rubidium lithium iridium bromide Rb2LiIrBr6 (P-3m1), (11-20) biaxial strain, ε = +2.4% by LDA -> energy relative to the unstrained structure 2.885 meV/atom, ⟨σ∥⟩ (tension positive) 0.713 GPa
YScAlN3 (P3m1), +1% uniaxial strain along [0001] by GGA-PBEsol -> energy relative to the unstrained structure 1.318 meV/atom, axial stress under uniaxial loading (tensile positive) 3.921 GPa
Ba2In2O5 (Ima2), -1% biaxial strain in the (001) plane by GGA-PBEsol -> energy relative to the unstrained structure 1.930 meV/atom, ⟨σ∥⟩ (tension positive) -1.867 GPa
B1 ZnO, under biaxial strain of +1.5% in the (110) plane, other dimensions fixed by r²SCAN -> energy relative to the unstrained structure 5.802 meV/atom, ⟨σ∥⟩ (tension positive) 6.091 GPa
rock-salt SnTe (Fm-3m), -2.25% [001] uniaxial strain, lateral dimensions fixed by LDA -> energy relative to the unstrained structure 7.970 meV/atom, axial stress under uniaxial loading (tensile positive) -3.834 GPa
ordered Mg0.75Zn0.25O (Cmmm), (001) biaxial strain, ε = +1% by SCAN+rVV10 -> energy relative to the unstrained structure 2.196 meV/atom, ⟨σ∥⟩ (tension positive) 3.856 GPa
ordered In0.6Ga0.2Al0.2N (R3m), (10-10) biaxial strain, ε = -3% by r²SCAN -> energy relative to the unstrained structure 23.43 meV/atom, ⟨σ∥⟩ (tension positive) -9.274 GPa
ordered BeSn0.5Ge0.5As2 (I-4), under biaxial strain of +2% in the (001) plane, other dimensions fixed by WC -> energy relative to the unstrained structure 8.010 meV/atom, ⟨σ∥⟩ (tension positive) 3.034 GPa